Calculated properties

Formula	Space group	expt.	Theory	Remark	Heat of formation [eV per atom]
Rh5Pt2	I4/mmm	-	PBEsol	-	-0.01
Cu2 Ni7	No. 162	-	HSE06	doubtful: it includes the strain energy of another functional's geometry	0.03
S3 Ti2 V1	No. 182	-	LDA	doubtful: it includes the strain energy of another functional's geometry	-1.58
ordered Hf0.5Zr0.5Nb2MoB4	No. 10	-	SevenNet-l3i5 (machine-learned potential)	-	-0.50
Mg1 Ni5	No. 65	-	PET-OMat-S (machine-learned potential)	-	-0.05
Sc3Hf5P8	R-3m	-	TPSS	doubtful: it includes the strain energy of another functional's geometry	-1.43
ordered UMo0.5W0.5B4	No. 38	-	PET-OMat-S (machine-learned potential)	-	-0.53
Ca1 Sc2 Zn9	No. 12	-	r2SCAN+D3(BJ)	-	-0.35
ordered Ge1.5Si1.5N4	No. 9	-	MACE-MPA-0 (machine-learned potential)	-	-0.62
As1 Hg1 P1	No. 156	-	PBEsol	-	0.09
Nb1 Te6 Zr2	No. 12	-	r²SCAN	doubtful: it includes the strain energy of another functional's geometry	-0.85
ordered In0.25Al0.625Ga0.125Te0.25Se0.25S0.5	No. 8	-	rVV10	-	-0.64
Sc2S3	Fddd	formation enthalpy -1171.5 kJ/mol (298 K)	PET-MAD-S 1.6 (machine-learned potential)	-	-2.24
Ag1 In1 La1 Sr1	No. 216	-	vdW-DF	doubtful: it includes the strain energy of another functional's geometry	-0.43
HfSbSe4	C2/m	-	HSE06+D3(BJ)	doubtful: it includes the strain energy of another functional's geometry	-0.81
MgHf2S4	C2/m	-	PBEsol	-	-1.55